## PbSO₄ (lead sulfate) [I4₁/a, no. 88]
r2SCAN+rVV10 results
net spin moment: 0.00 μB/atom

## Ba4 C2 Cu1 Na1 O10 [I-42m, no. 121]
DFT (r2SCAN) results
net spin moment: 0.00 μB/atom

## Eu1 O3 V1 [Pm-3m, no. 221]
DFT (PBE) results
net spin moment: 1.33 μB/atom

## CaGeN2 [I-42d]
HSEsol results
net spin moment: 0.00 μB/atom

## GaH₂(BH₄) (gallaborane) [P2₁, no. 4]
r2SCAN+D4 results
net spin moment: 0.00 μB/atom

## Ag1 Fe3 O6 [C2/m, no. 12]
r2SCAN+U results
net spin moment: 0.30 μB/atom

## Br2 Cl2 Fr2 Pd1 [Cmmm, no. 65]
r2SCAN+rVV10 results
net spin moment: 0.00 μB/atom

## F7 K2 Mg2 Rb1 [I4/mmm, no. 139]
DFT (r2SCAN) results
net spin moment: 0.00 μB/atom

## B1 Ca2 F1 N2 [Immm, no. 71]
DFT (r2SCAN) results
net spin moment: 0.00 μB/atom

## Rb4SnO4 [P-1]
DFT (r2SCAN) results
net spin moment: 0.00 μB/atom

## Cd1 Co3 N1 [Pm-3m, no. 221]
DFT (PBE) results
net spin moment: 0.65 μB/atom

## hcp yttrium trihydride [P6₃cm, no. 185]
DFT (r2SCAN) results
net spin moment: 0.00 μB/atom

## delta-molybdenum mononitride [P6₃mc, no. 186]
DFT (r2SCAN) results
net spin moment: 0.00 μB/atom

## MnV₂O₆ (manganese metavanadate) [I4₁22, no. 98]
DFT (PBE) results
net spin moment: 0.00 μB/atom

## Ca(ClO₄)₂·4H₂O [Fddd, no. 70]
r2SCAN+D3 results
net spin moment: 0.00 μB/atom

## As2 Li2 Si1 [I-42d, no. 122]
r2SCAN+rVV10 results
net spin moment: 0.00 μB/atom